| Formula | Space group | System | experiment | Method | Remark | Result |
|---|---|---|---|---|---|---|
| Cd3SeTe2 (100) | I-4m2, tetragonal | 6.7 Å thick film | - | HSE06 | - | calculated smallest direct gap 2.185 eV |
| ferroelectric lithium tantalate (11-20) | - | 7.7 Å thick film | - | SevenNet-l3i5 (machine-learned potential) | - | surface energy 1.21 J/m² |
| SnPtSSe3 | P3m1, trigonal | P_S, substituted fraction x = 1/4 | - | vdW-DF-C09 | doubtful: it includes the strain energy of another functional's geometry | substitution energy 1.28 eV |
| BaHfCCl | R3m | - | - | PET-OMat-S (machine-learned potential) | - | lowest optical phonon at the zone centre (negative if imaginary) 83.88 cm⁻¹ |
| Hf3Zr4N7 | P-1, triclinic | F_N (next to 6 Zr), substituted fraction x = 1/14 | - | r²SCAN+D3(BJ)-ATM | doubtful: it includes the strain energy of another functional's geometry | substitution energy 0.60 eV |
| Sn2SeTe | R-3m | (11-20) surface, 6.6 Å film | - | PBE | - | surface energy 0.41 J/m² |
| sinoite (disilicon dinitride oxide) | - | (110) surface, 18.9 Å thick film | - | HSE06@PBE | - | calculated band gap 5.29 eV |
| Ag (elemental silver) | R-3m, rhombohedral | (0001) surface, 21.3 Å thick film | bulk Ag (phase not stated): band gap = 0 eV (a metal, no gap) | SCC-DFTB (tight binding) | - | calculated band gap 0.00 eV |
| ordered Ga0.6Al0.4As (010) | Cm, monoclinic | 4.0 Å thick film | Ga0.6Al0.4As (alloy, F-43m): band gap = 1.92 eV (film, 296 K, band-edge photoluminescence peak energy, composition by AES) | HSE06@PBE | - | calculated smallest direct gap 2.509 eV |
| Fe3CoNi8 | P2/m, monoclinic | V_Fe^0 (next to 2 Co and 10 Ni), periodic cell with 24 atoms | - | LDA | - | mean outward shift of the defect site's first shell of neighbours -0.021 Å; largest shift of a host atom 0.034 Å |
| ordered Na0.125Li0.875F | Fm-3m, cubic | - | - | PBE+D3(BJ) | doubtful: it includes the strain energy of another functional's geometry | energy of formation -2.95 eV per atom |
| ordered Ga0.2Al0.8P (11-20) | R3m, rhombohedral | 7.7 Å thick film | - | PBEsol | - | mean distance to the nearest neighbour 2.334 Å; distance between the film's outermost nuclei 6.228 Å; shortest distance between two atoms 2.319 Å |
| IrSbS (100) | Pmn21, orthorhombic | 5.8 Å thick film | - | revPBE | - | surface energy 1.29 J/m² |
| SrCu2O2 | I41/amd, tetragonal | F_O, x_F = 12.5% | undoped SrCu2O2 (tetragonal, I41/amd): optical gap = 3.3 eV (direct, approximate) | PBE | - | calculated widest gap near the Fermi level 0.873 eV; calculated gap between filled and empty levels 0.000 eV |
| Al5GaP3As3 | Cm, monoclinic | - | - | PBEsol | - | bulk modulus 79 GPa |
| ordered Si2.5Ge1.5C | R3m, rhombohedral | H_i^0, 30-atom cell, μi = μi(pure element) | - | revPBE | doubtful: it includes the strain energy of another functional's geometry | defect formation energy 0.21 eV |